According to HSE, Ge3SiC2 (Cm) (at 7.5 GPa) has a density of states within about 0.2 eV of the Fermi level of 0.033 states/eV per atom.
At the r²SCAN level, Au2CuSn4 (No. 12) (+3% biaxial strain parallel to (010)) shows a density of states within about 0.2 eV of the Fermi level of 0.351 states/eV per atom and a mean in-plane stress, positive in tension of 2.367 GPa.
According to LDA, PbSn4Se5 (C2/m) has a calculated band gap of 0.00 eV.
At the PBEsol+DMFT level, Pt7Rh2 (No. 69) shows a largest lasting moment of a d shell in the paramagnet of 0.281 μB, a largest instantaneous moment of a d shell of 1.309 μB and a mass enhancement of the quasiparticles of 1.105.
According to HISS, CoNiRu2Si4Sr4 (No. 1) has a density of states within about 0.4 eV of the Fermi level of 0.430 states/eV per atom.
According to GGA-PBEsol, Ag3P (No. 221) (remark: without LO-TO splitting) has a highest zone-center phonon of 371 cm⁻¹.
At the revTPSS level, AgPRh5 (No. 123) (fixed Pd5AgP cell) shows a density of states within about 0.2 eV of the Fermi level of 1.156 states/eV per atom.
According to GGA-PBEsol, Ca4Cu8SiGeAs6 (I-42m) has a formation energy of -0.52 eV per atom.
According to PET-OMAD-S (machine-learned potential), MoTi (No. 12) has a formation energy of -0.14 eV per atom.
At the GGA-PBEsol level, CoMnNbSi2 (No. 119) (remark: not the ground state) shows a volume of 12.9 Å³ per atom.
According to LDA, Au3Co2Ti3 (No. 189) has a density of states within about 0.2 eV of the Fermi level of 0.732 states/eV per atom.
At the r²SCAN level, CrF6K (No. 148) (120-degree spiral spin configuration) shows a largest spin moment on one atom of 0.849 μB and an energy relative to the parallel start of 0.581 meV per Cr atom.
At the LDA level, SnPd2Cu (P4/mmm) shows a volume of 14.6 Å³ per atom.
At the PET-MAD-S 1.6 (machine-learned potential) level, ordered HgS0.5Se0.25Te0.25 (No. 121) shows an elastic constant C44 of 19.58 GPa, a Poisson's ratio (Hill average) of 0.375, a longitudinal speed of sound in a polycrystal of 2.937 km/s, a transverse speed of sound in a polycrystal of 1.315 km/s and an elastic Debye temperature of 143.3 K.
At the r²SCAN level, Co3Ni8 (C2/m) shows a density of states within about 0.4 eV of the Fermi level of 0.984 states/eV per atom, a spin polarisation near the Fermi level of -72.21 % and a largest spin moment on one atom of 1.924 μB.
At the HSE level, Al3Ga2NP4 (No. 160) (fixed Ga2Al3NAs4 cell) shows a calculated band gap of 0.80 eV.
According to PBEsol+SOC, GaI6W (No. 216) has a formation energy of -0.23 eV per atom.
At the LAK level, SrLa2RuO6 (R-3) (remark: doubtful: it includes the strain energy of another functional's geometry) shows a formation energy of -2.91 eV per atom.
According to OFR2, Cu2IrNi4 (No. 12) has a density of states within about 0.2 eV of the Fermi level of 1.397 states/eV per atom.
At the r²SCAN level, Ca2LiO6Ru (No. 87) shows a density of 4.296 g/cm³, a mean distance to the nearest neighbour of 1.991 Å, a lattice constant a of 5.275 Å, a lattice constant c of 7.895 Å and a mean distance from the Ca site to its 12 nearest neighbours of 2.707 Å.
According to N12, FePt5 (No. 65) (alternating spin-up and spin-down (010) planes) (remark: doubtful: it includes the strain energy of another functional's geometry) has an energy relative to the ferromagnetic start of 24.37 meV per Fe atom.
According to MS2, MnPd (No. 123) (remark: doubtful: the run may have ended in a false, metastable or unconverged electronic or spin state) has a density of states within about 0.4 eV of the Fermi level of 0.377 states/eV per atom and a largest spin moment on one atom of 3.966 μB. In experiments on MnPd (CuAuI type, P4/mmm), the ordered moment is 4.4 μB (for Mn, 298 K, neutron diffraction).
According to WC, B6NP5 (No. 25) (remark: doubtful: it includes the strain energy of another functional's geometry) has a formation energy of -0.44 eV per atom.
According to r²SCAN, GaLiMn2O6 (No. 146) (FM) has a formation energy of -2.08 eV per atom.
At the MACE-MPA-0 (machine-learned potential) level, Cu2ReZn (No. 123) shows a formation energy of 0.14 eV per atom.
According to LDA, S5Te3TiV3 (No. 156) has a magnetic moment of 0.17 μB per atom.
At the LDA level, Cs2IrKO6 (No. 225) shows a bulk modulus of 57 GPa.
At the HSEsol level, As2BeSi (No. 38) shows a volume of 18.5 Å³ per atom.
At the HISS level, Ta2MoWSi2C6 (Cm) (+2.4% biaxial strain in the (001) plane, other dimensions held) shows a calculated band gap of 0.00 eV.
According to r²SCAN, a free-standing 2D crystal of AlSe (isotropic in-plane strain of -2%) has an electron affinity of 3.81 eV.
According to r²SCAN, Ag7Co (No. 139) has a transverse speed of sound in a polycrystal of 1.640 km/s and an elastic Debye temperature of 215.6 K.
At the r²SCAN+rVV10 level, C10H14O4Pd (No. 2) shows a volume of 8.8 Å³ per atom.